## orthorhombic ordered ZnGe0.5Si0.5N2 [Pmn2_1, no. 31]
DFT-r2SCAN results
bulk modulus B0: 201 GPa

## tetragonal Ga7Mn9 [P4mm, no. 99], (110) facet
DFT-r2SCAN results
surface energy: 1.34 J m-2

## orthorhombic C2GeZr4 [Cmcm, no. 63]
DFT-r2SCAN results
elongation ratio of the Wulff shape: 1.09
Wulff shape flatness: 1.014
largest {hkl} Wulff area fraction: 50 %
mean surface energy of the equilibrium morphology: 1.87 J m-2
5 nm particle formation energy: -0.654 eV per atom
sphericity (Wulff construction): 0.90

## monoclinic LaO12Y7 [C2/c, no. 15], (011) facet
DFT-r2SCAN results
semilocal electron affinity χ = E_vac − EC: 1.34 eV
IE (semilocal DFT): 5.98 eV

## hexagonal Al5BiCa5 [P-6m2, no. 187]
DFT-r2SCAN results
ρ_calc: 3.21 g/cm3
decomposition energy ΔEd (compound minus competing phases): 29 meV atom⁻¹
E_coh: 3.27 eV per atom
electronic DOS g(EF): 0.13 per eV per atom

## tetragonal ordered Mg0.5Hg0.25Zn0.25S [I-42m, no. 121]
DFT-r2SCAN results
remark: no self-trapped carrier was found
stabilisation energy of the self-trapped hole relative to the delocalised hole: 0.00 eV

## CuAu-ordered GaAlAs2 [P-4m2]
DFT-r2SCAN results
bulk modulus B0: 74 GPa

## Zr6Zn23Si [Fm-3m]
DFT-r2SCAN results
formation energy: -0.34 eV per atom

## CaF2-type FeSi2, (110) facet
DFT-r2SCAN results
remark: perhaps lowered by a distortion
surface energy: 1.54 J m-2

## ScHfSb [I4/mmm]
r2SCAN+rVV10 results
net magnetization: 0.00 Bohr magnetons per atom

## rhombohedral C3Hf2Nb2 [R-3m, no. 166], (10-14) facet
DFT-r2SCAN results
surface energy: 2.55 J m-2

## SrBe3O4 [P-62c]
DFT-r2SCAN results
ρ_calc: 3.64 g/cm3
decomposition energy ΔEd (compound minus competing phases): -11 meV atom⁻¹
E_coh: 6.04 eV per atom

## distorted 1T-NbTe2
r2SCAN+rVV10 results
net magnetization: 0.00 Bohr magnetons per atom

## hexagonal CuPbSc [P6_3mc, no. 186]
DFT-r2SCAN results
average energy of a set of vacancies: 1.02 eV

## orthorhombic Mo8O15 [Pmm2, no. 25]
r2SCAN+U results
formation energy: -1.90 eV per atom

## Lu3SeS2 [P-3m1]
DFT-r2SCAN results
atomic volume: 20.2 Å3/atom